| Formula | Space group | System | Functional | Remark | Result |
|---|---|---|---|---|---|
| AuBSi | P63/mmc | - | r²SCAN | - | theoretical band gap 0.00 eV |
| vacancy-ordered double perovskite Cs2PbCl6 | - | +1.5% strain applied along the [111] axis | GGA-PBE | - | energy relative to the unstrained structure 0.181 meV/atom; uniaxial stress σ (positive in tension) 0.176 GPa |
| LiInAuSn | F-43m | - | GGA-PBEsol | - | E_f -0.24 eV atom⁻¹ |
| TiCuSn | P63mc | - | MACE-MPA-0 (machine-learned potential) | - | cell volume per atom 17.1 Å^3/atom |
| ordered Ga0.25Al0.75P0.5As0.5 | Pm | +0.8% strain applied along the [001] axis | DFT-LDA | - | theoretical band gap 1.17 eV |
| RhCo2Ag | P3m1 | - | GGA-PBE | - | ħω_p,c 4.226 eV; bulk resistivity × MFP, directional mean 8.535 10⁻¹⁶ Ω m²; in-plane ρλ product 6.957 10⁻¹⁶ Ω m²; ρλ along the c-axis 15.62 10⁻¹⁶ Ω m² |
| InGa2PBi2 | I-4m2 | - | MACE-MPA-0 (machine-learned potential) | doubtful: it relaxed to a cell whose proportions differ from the given one's by over 8% | bulk modulus B 43 GPa |
| ordered MoSe0.75Te1.25 | Pm | - | DFT-LDA | doubtful | electron effective mass m* 0.53 mₑ |
| Hf2TiNb3N6 | P3m1 | -1.5% strain applied along the [11-20] axis | DFT-LDA | - | cell volume per atom 10.4 Å^3/atom |
| ordered CdTe0.5Se0.5 | P4/mmm | - | r2SCAN+rVV10 | - | E_f -0.48 eV atom⁻¹ |
| CdCrSe2 | R3m | -1% strain applied along the [11-20] axis | GGA-PBEsol | - | lattice parameter along the a axis 4.155 Å; lattice parameter c 20.67 Å; density ρ 5.233 g/cm³; avg. NN distance r_NN 2.515 Å; minimum first-shell coordination distance d_min of Cd 2.610 Å; maximum first-shell bond length around cadmium 2.641 Å |
| ordered Ge0.5Si0.5O2 | Cmmm | +1.2% strain applied along the [001] axis | GGA-PBEsol | - | lattice parameter along the a axis 6.027 Å; b 6.100 Å; lattice parameter c 2.812 Å; density ρ 5.290 g/cm³; avg. NN distance r_NN 1.807 Å; minimum first-shell coordination distance d_min of Ge 1.866 Å |
| LaLuAl2O6 | Imm2 | (100) plane strained biaxially by -0.5% | GGA-PBEsol | doubtful | orientationally averaged effective hole mass (harmonic average) 1.006 mₑ |
| Al3NAs2 | P3m1 | - | PBE+D2 | - | cell volume per atom 18.2 Å^3/atom |
| MoNb6N7 | R-3m | - | GGA-PBE | - | theoretical band gap 0.00 eV |
| IrPt3Si4 | Pm | -0.75% biaxial strain in the (001) plane | GGA-PBE | - | cell volume per atom 15.0 Å^3/atom |